When La5Ga2Sn2 in Cmce is calculated with r²SCAN, the gallium 4p occupation number per atom is 2.3, the band center ε_4p − E$_{F}$ of occupied Ga states is -1.02 eV, the tin 5s occupation number per atom is 1.4, the band center ε_5s − E$_{F}$ of occupied Sn states is -6.66 eV, the tin 5p occupation number per atom is 2.9 and the band center ε_5p − E$_{F}$ of occupied Sn states is -1.28 eV.